Computed values

| crystal | theory | remark | energy at the global minimum site vs. adatom on the pristine sheet [eV] | energy change from an adatom on the pristine sheet to the transition state for crossing the sheet [eV] |
|---|---|---|---|---|
| one Re atom on substrate-free monolayer 1H-MoS2 with an isolated O_S point defect in the top S sublayer | HSE06+rVV10 on r2SCAN+rVV10 geometries | the same calculation in r2SCAN+rVV10 missed its lab check | -1.93 | 0.83 |